When monoclinic tetraphosphorus heptoxide (P21/c, No. 14) is calculated with r2SCAN+rVV10, the bulk modulus B is 15 GPa. When tetragonal Sc2RuTl intermetallic (P4/mmm, No. 123) is calculated with r²SCAN, the bulk modulus B is 96 GPa. When Ca5Ac2 (I4/mmm) is calculated with r²SCAN, the bulk modulus B is 19 GPa. When monoclinic AsC3F8N3 (C2/c, No. 15) is calculated with r2SCAN+rVV10, the bulk modulus B is 13 GPa.